DFT results

At the rev-vdW-DF2 level, the band of the Si-Si stretch of Si bonded to C, two Cl and Si (mixed with the symmetric Si-Cl stretch of Cl bonded to Si; motion of the slab's own bonds; one mode per cell) at the reacting site after the step Si-H* + Si(nPr)Cl3 → Si-Si(nPr)Cl2* + HCl on Si(100)-(2×1):H with one H bonded to each Si of every dimer (cell area 1.2 nm²) (remark: the product may have lower forms) shows an average length of the stretching bonds of 2.351 angstrom. According to r2SCAN+rVV10, the band of the antisymmetric Si-Cl stretch of Cl bonded to Si (one mode per cell) at the reacting site before the step O-SiHCl2* + H2O → O-SiHCl(OH)* + HCl (earlier: SiHCl3 binds at O-H and loses Cl as HCl) on amorphous SiO2 with a surface OH density of 4.1 nm⁻² (cell area 1.5 nm²) (remark: one small patch, and a learned potential made the glass) has an average length of the stretching bonds of 2.037 angstrom and a Cartesian force constant of the bonded pair projected onto the bond axis of 15.3 eV/Å². According to rev-vdW-DF2, the band of the Si-N stretch of NH2 bonded to Si (mixed with the motion of the slab's own bonds; one mode per cell) at the reacting site after the step N-H* + Hf(NEtMe)4 → N-Hf(NEtMe)3* + HNEtMe on β-Si3N4(0001) with 6.0 NH2 and 6.0 NH per nm² (1.5 nm² cell) (remark: the product may have lower forms) has an average length of the stretching bonds of 1.724 angstrom.